clean W(110), triisobutylaluminium adsorbed on a full inhibitor layer of (dimethylamino)trimethylsilane (bound by SiMe3(NMe2) → SiC5H14N* + ½ H2; 2.0 per nm²), 1.48 nm² periodic slab model / transition-state theory on optB88-vdW//r²SCAN+rVV10 (remark: not checked against measurements; with estimated vibrations) / activation energy of non-dissociative desorption at 250 °C (Arrhenius): 0.94 eV / base-10 logarithm of the rate constant for desorption of the intact molecule in s⁻¹ at 150 °C: 8.2 / base-10 logarithm of the rate constant for desorption of the intact molecule in s⁻¹ at 250 °C: 10.4 / base-10 logarithm of the rate constant for desorption of the intact molecule in s⁻¹ at 350 °C: 11.8
amorphous HfO<sub>2</sub> with 6.7 OH/nm², HfCl4 adsorbed on a full inhibitor layer of FC6H4NH2 (bound by FC6H4NH2 + OH* → C6H5NF* + H2O; 3.3 per nm²), less one molecule per cell,, 1.19 nm² periodic slab model / transition-state theory on r²SCAN+rVV10 (remark: not checked against measurements; one patch of a glass that a learned potential made; with estimated vibrations) / activation energy of non-dissociative desorption at 250 °C (Arrhenius): 2.73 eV / log₁₀ of the Arrhenius prefactor for desorption of the intact molecule, in s⁻¹, at 250 °C: 18.2 / base-10 logarithm of the rate constant for desorption of the intact molecule in s⁻¹ at 150 °C: -14.3 / base-10 logarithm of the rate constant for desorption of the intact molecule in s⁻¹ at 250 °C: -8.1 / base-10 logarithm of the rate constant for desorption of the intact molecule in s⁻¹ at 350 °C: -3.9
clean Ru(0001), tetrakis(dimethylamido)hafnium adsorbed on a full inhibitor layer of butyl(dimethylamino)dimethylsilane (bound by SiMe2(nBu)(NMe2) → SiC8H20N* + ½ H2; 1.9 per nm²), less one molecule per cell,, 1.57 nm² periodic slab model / transition-state theory on r²SCAN+rVV10 (remark: not checked against measurements; the inhibitors move aside, over an unknown barrier; with estimated vibrations) / activation energy of non-dissociative desorption at 250 °C (Arrhenius): 2.47 eV / log₁₀ of the Arrhenius prefactor for desorption of the intact molecule, in s⁻¹, at 250 °C: 23.6 / base-10 logarithm of the rate constant for desorption of the intact molecule in s⁻¹ at 150 °C: -5.8 / base-10 logarithm of the rate constant for desorption of the intact molecule in s⁻¹ at 250 °C: -0.2 / base-10 logarithm of the rate constant for desorption of the intact molecule in s⁻¹ at 350 °C: 3.6
dried amorphous SiO<sub>2</sub> surface exposing strained Si sites (free OH density 1.4 nm⁻²), tricarbonyl(trimethylenemethane)ruthenium adsorbed on a full inhibitor layer of butanethiol (bound by BuSH → C4H9S* + H*; 0.7 per nm²), 1.45 nm² periodic slab model / transition-state theory on optB88-vdW//r²SCAN+rVV10 (remark: not checked against measurements; one patch of a glass that a learned potential made; the slab has a lower form; with estimated vibrations) / activation energy of non-dissociative desorption at 250 °C (Arrhenius): 0.74 eV / base-10 logarithm of the rate constant for desorption of the intact molecule in s⁻¹ at 150 °C: 8.7 / base-10 logarithm of the rate constant for desorption of the intact molecule in s⁻¹ at 250 °C: 10.4 / base-10 logarithm of the rate constant for desorption of the intact molecule in s⁻¹ at 350 °C: 11.5
TiN(100) (clean surface), RuO4 adsorbed on a full inhibitor layer of 1-hexyne (bound by BuCCH → C6H9* + ½ H2; 5.6 per nm²), less one molecule per cell,, 1.78 nm² periodic slab model / transition-state theory on rev-vdW-DF2//r²SCAN+rVV10 (remark: not checked against measurements; its electronic state is in doubt; the adsorbed precursor is ionized, so this holds only at about one per cell; with estimated vibrations) / activation energy of non-dissociative desorption at 250 °C (Arrhenius): 0.72 eV / base-10 logarithm of the rate constant for desorption of the intact molecule in s⁻¹ at 150 °C: 6.8 / base-10 logarithm of the rate constant for desorption of the intact molecule in s⁻¹ at 250 °C: 8.5 / base-10 logarithm of the rate constant for desorption of the intact molecule in s⁻¹ at 350 °C: 9.6
clean Mo(110), tris(tert-butoxy)(hydroxy)silane adsorbed on a full inhibitor layer of (dimethylamino)trimethylsilane (bound by SiMe3(NMe2) → SiC5H14N* + ½ H2; 2.0 per nm²), less one molecule per cell,, 1.54 nm² periodic slab model / transition-state theory on optB88-vdW//r²SCAN+rVV10 (remark: not checked against measurements; with estimated vibrations) / activation energy of non-dissociative desorption at 250 °C (Arrhenius): 1.53 eV / base-10 logarithm of the rate constant for desorption of the intact molecule in s⁻¹ at 150 °C: 2.4 / base-10 logarithm of the rate constant for desorption of the intact molecule in s⁻¹ at 250 °C: 5.9 / base-10 logarithm of the rate constant for desorption of the intact molecule in s⁻¹ at 350 °C: 8.2
hydroxylated h-La<sub>2</sub>O<sub>3</sub>(0001) with 10.0 OH nm⁻², HfCl4 adsorbed on a full inhibitor layer of aniline (bound by aniline + OH* → C6H6N* + H2O; 3.3 per nm²), less one molecule per cell,, 1.20 nm² periodic slab model / transition-state theory on optB88-vdW//r²SCAN+rVV10 (remark: not checked against measurements; the slab has a lower form; the surface has many forms, and lower ones may exist; with estimated vibrations) / activation energy of non-dissociative desorption at 250 °C (Arrhenius): 1.71 eV / base-10 logarithm of the rate constant for desorption of the intact molecule in s⁻¹ at 150 °C: -1.1 / base-10 logarithm of the rate constant for desorption of the intact molecule in s⁻¹ at 250 °C: 2.8 / base-10 logarithm of the rate constant for desorption of the intact molecule in s⁻¹ at 350 °C: 5.4
NH<sub>2</sub>/NH-terminated amorphous Si<sub>3</sub>N<sub>4</sub> (4.3 NH<sub>2</sub>/nm², 4.3 NH/nm²), bis(cyclopentadienyl)dihydridomolybdenum adsorbed on a full inhibitor layer of acetic acid (bound by AcOH + NH2* → C2H3O2* + NH3; 4.3 per nm²), 1.16 nm² periodic slab model / transition-state theory on optB88-vdW//r²SCAN+rVV10 (remark: not checked against measurements; one patch of a glass that a learned potential made; the slab has a lower form; with estimated vibrations) / activation energy of non-dissociative desorption at 250 °C (Arrhenius): 0.92 eV / base-10 logarithm of the rate constant for desorption of the intact molecule in s⁻¹ at 150 °C: 6.0 / base-10 logarithm of the rate constant for desorption of the intact molecule in s⁻¹ at 250 °C: 8.2 / base-10 logarithm of the rate constant for desorption of the intact molecule in s⁻¹ at 350 °C: 9.6